At the DFT-r2SCAN level, an O atom (bonded to 1 In, 1 Ga and 2 Zn; 3.95 Å from the defect) at interstitial H (charge -1; as a hydroxyl; nearest metals In at 2.5 Å, In at 2.6 Å, Zn at 2.6 Å, Zn at 2.8 Å and In at 2.9 Å) in amorphous In-Ga-Zn-O (In:Ga:Zn = 1:1:2) (remark: not checked against measurements; a learned potential made the glass; metals trap two of the electrons, and in HSE06 such forms are almost never as stable as charge +1; without the cell's charged background, about 0.2 eV higher per unit of positive charge; with the core hole its sign may differ) shows an initial-state O 1s binding energy relative to the average for oxygen in the defect-free film of -0.59 eV and a change in the atom's initial-state O 1s binding energy on introducing the defect of -0.06 eV.